Calculated properties

Q: What does PBEsol give for MnB (Cmcm) (+0.8% biaxial strain in the (010) plane)?
A: The electronic density of states near the Fermi level (within about 0.2 eV) is 0.601 states/eV per atom, the mean Fermi speed is 2.667 10⁵ m/s, the spin polarization near the Fermi level is 15.37 %, the maximum site-projected spin moment is 1.625 μB, the strain energy per atom is 1.679 meV per atom and the half-trace of the in-plane stress tensor (compression negative) is 4.305 GPa.

Q: What does r²SCAN+rVV10 give for Mg3La3CoPd2 (P-62m)?
A: The electronic density of states near the Fermi level (within about 0.2 eV) is 0.750 states/eV per atom.

Q: What does r2SCAN give for Sr2PdPtAu2Al4 (Amm2)?
A: The electronic density of states near the Fermi level (within about 0.2 eV) is 0.490 states/eV per atom.

Q: What does r2SCAN give for TiTaO4 (I-4m2) (+1.6% (001) biaxial strain, out-of-plane dimension fixed)?
A: The electronic density of states near the Fermi level (within about 0.2 eV) is 0.308 states/eV per atom, the spin polarization near the Fermi level is 77.88 %, the maximum site-projected spin moment is 0.697 μB, the strain energy per atom is 8.682 meV per atom and the half-trace of the in-plane stress tensor (compression negative) is 7.250 GPa.